With GGA-PBEsol, we obtain for Li10CuAgO8 (C2/m) (remark: doubtful) a static permittivity of 8.8. Calculations on K3InF4 (R3m) with GGA-PBEsol yield a static permittivity of 9.1. With GGA-PBEsol, we obtain for Be3HgTe3S (R3m) (remark: doubtful) a static permittivity of 11.8. Calculations on KTlCu2Cl4 (I222) with GGA-PBEsol yield a static permittivity of 10.1. With GGA-PBEsol, we obtain for TlCdSbCl6 (P312) a static permittivity of 14.6. With GGA-PBEsol, we obtain for Sn2SeSO10 (C2) a static permittivity of 9.1. Calculations on BeZn3S4 (P-43m) with GGA-PBEsol yield a static permittivity of 8.6. Calculations on Ca2MgHg3O6 (C2/m) with r²SCAN yield a static permittivity of 7.7. With GGA-PBEsol, we obtain for Li4Ta7Nb5O32 (P1) a static permittivity of 31.5. With GGA-PBEsol, we obtain for Sr2CaMgCl8 (Immm) a static permittivity of 7.8. With GGA-PBEsol, we obtain for Ge2SnSiO8 (Imm2) a static permittivity of 15.3. Calculations on KMgSbCl6 (P312) with GGA-PBEsol yield a static permittivity of 8.8.